DFT results

Within LDA, Y,V-codoped polar orthorhombic Hf0.5Zr0.5O2 (Pca2₁) with 9.38% Y and 9.38% V on the cation sites (zero stress, single Hf13Zr13Y3V3O64 SQS, single domain, axis 1 ∥ long axis, axis 3 ∥ P (fluorite reference)) (remark: not checked against measurements; uncertain, as one strain is very soft; functionals disagree widely) is found to have a piezoelectric coefficient d33 of -3.8 pm/V. polar orthorhombic (Pca21) Hf0.75Zr0.25O2 with Al on 6.25% of the cation sites and compensating vacancies on 1.56% of the O sites (zero stress, single Hf23Zr7Al2O63 SQS, single domain, axis 1 ∥ long axis, axis 3 ∥ P (fluorite reference)) was studied in PBEsol (remark: not checked against measurements), where its piezoelectric coefficient d33 equals -2.3 pm/V, its piezoelectric coefficient d31 equals -5.5 pm/V, its piezoelectric coefficient d32 equals -2.0 pm/V, its piezoelectric coefficient d15 equals -8.5 pm/V, its piezoelectric coefficient d24 equals 13.3 pm/V and its piezoelectric strain coefficient d33,f of a laterally clamped film, along c equals -4.31 pm/V. polar orthorhombic (Pca21) HfO2 with Pr on 18.8% of the cation sites and compensating vacancies on 4.69% of the O sites (zero stress, single Hf26Pr6O61 SQS, single domain, axis 1 ∥ long axis, axis 3 ∥ P (fluorite reference)) was studied in r2SCAN+rVV10 (remark: not checked against measurements; the polar phase is strongly distorted), where its piezoelectric coefficient d33 equals -1.7 pm/V, its piezoelectric coefficient d31 equals -1.9 pm/V, its piezoelectric coefficient d32 equals -0.4 pm/V, its piezoelectric coefficient d15 equals 1.4 pm/V, its piezoelectric coefficient d24 equals 5.1 pm/V and its piezoelectric strain coefficient d33,f of a laterally clamped film, along c equals -2.48 pm/V. Within r2SCAN+rVV10, o-HfO2 (Pca2_1) anion-codoped with N (1.56% of the anion sites) and H (1.56% of the anion sites) (stress-free Hf32O62NH cell, monodomain, 1 = long axis, 3 = polarization direction with fluorite as the nonpolar reference) (remark: not checked against measurements) is found to have a piezoelectric coefficient d33 of -1.6 pm/V, a piezoelectric coefficient d31 of -2.4 pm/V, a piezoelectric coefficient d32 of -2.0 pm/V, a piezoelectric coefficient d15 of -2.2 pm/V, a piezoelectric coefficient d24 of 6.2 pm/V and a piezoelectric strain coefficient d33,f of a laterally clamped film, along c of -2.94 pm/V. wurtzite ZnS with Cd on 4.17% of the cation sites (stress-free, one quasi-random Zn46Cd2S48 cell, single domain) was studied in PBEsol (remark: not checked against measurements), where its piezoelectric coefficient d33 equals 2.1 pm/V, its piezoelectric coefficient d31 equals -1.4 pm/V, its piezoelectric coefficient d15 equals -3.8 pm/V and its piezoelectric strain coefficient d33,f of a laterally clamped film, along c equals 1.25 pm/V. Within LDA, wurtzite Zn0.67Mg0.33O with Sr on 16.7% of the cation sites (stress-free, one quasi-random Zn24Mg16Sr8O48 cell, single domain) (remark: the same calculation in r2SCAN+rVV10 missed its lab check) is found to have a piezoelectric coefficient d33 of 20.6 pm/V, a piezoelectric coefficient d31 of -9.9 pm/V, a piezoelectric coefficient d15 of -16.7 pm/V and a piezoelectric strain coefficient d33,f of a laterally clamped film, along c of 9.01 pm/V. Within r2SCAN+rVV10, Y-doped wurtzite ZnO with Y on 4.17% of cation sites and charge-compensating vacancies on 2.08% of cation sites (zero stress, single Zn45Y2O48 SQS, monodomain state) (remark: this method missed its lab check) is found to have a piezoelectric coefficient d33 of 12.9 pm/V, a piezoelectric coefficient d31 of -6.1 pm/V, a piezoelectric coefficient d15 of -13.0 pm/V and a piezoelectric strain coefficient d33,f of a laterally clamped film, along c of 6.74 pm/V. Ba,Mo-codoped polar orthorhombic HfO2 (Pca2₁) with 3.12% Ba and 3.12% Mo on the cation sites (zero stress, single Hf30BaMoO64 SQS, single domain, axis 1 ∥ long axis, axis 3 ∥ P (fluorite reference)) was studied in r2SCAN+rVV10 (remark: not checked against measurements; uncertain, as one strain is very soft; functionals disagree widely), where its piezoelectric coefficient d33 equals -2.6 pm/V. cation–anion codoped Pca2₁ ZrO2 (V on 6.25% of cation sites, N on 3.12% of anion sites) (zero stress, single Zr30V2O62N2 SQS, single domain, axis 1 ∥ long axis, axis 3 ∥ P (fluorite reference)) was studied in LDA (remark: not checked against measurements; functionals disagree widely), where its piezoelectric coefficient d33 equals -4.7 pm/V and its piezoelectric strain coefficient d33,f of a laterally clamped film, along c equals -7.71 pm/V. Within LDA, polar orthorhombic (Pca21) Hf0.25Zr0.75O2 with La on 6.25% of the cation sites and compensating vacancies on 1.56% of the O sites (zero stress, single Zr23Hf7La2O63 SQS, single domain, axis 1 ∥ long axis, axis 3 ∥ P (fluorite reference)) (remark: not checked against measurements) is found to have a piezoelectric coefficient d33 of -3.8 pm/V, a piezoelectric coefficient d31 of -0.6 pm/V, a piezoelectric coefficient d32 of -3.1 pm/V, a piezoelectric coefficient d15 of -2.3 pm/V, a piezoelectric coefficient d24 of 8.3 pm/V and a piezoelectric strain coefficient d33,f of a laterally clamped film, along c of -5.08 pm/V. Within LDA, Ga,P-codoped polar orthorhombic Hf0.5Zr0.5O2 (Pca2₁) with 3.12% Ga and 3.12% P on the cation sites (zero stress, single Hf15Zr15GaPO64 SQS, single domain, axis 1 ∥ long axis, axis 3 ∥ P (fluorite reference)) (remark: not checked against measurements) is found to have a piezoelectric coefficient d33 of -2.4 pm/V, a piezoelectric coefficient d31 of -2.4 pm/V, a piezoelectric coefficient d32 of -2.7 pm/V, a piezoelectric coefficient d15 of -2.0 pm/V, a piezoelectric coefficient d24 of 9.9 pm/V and a piezoelectric strain coefficient d33,f of a laterally clamped film, along c of -4.25 pm/V. Within LDA, o-ZrO2 (Pca2_1) anion-codoped with N (3.12% of the anion sites) and Cl (3.12% of the anion sites) (stress-free Zr32O60N2Cl2 cell, monodomain, 1 = long axis, 3 = polarization direction with fluorite as the nonpolar reference) (remark: not checked against measurements) is found to have a piezoelectric coefficient d33 of -3.3 pm/V, a piezoelectric coefficient d31 of -0.8 pm/V, a piezoelectric coefficient d32 of -3.1 pm/V, a piezoelectric coefficient d15 of -2.4 pm/V, a piezoelectric coefficient d24 of 8.3 pm/V and a piezoelectric strain coefficient d33,f of a laterally clamped film, along c of -4.68 pm/V.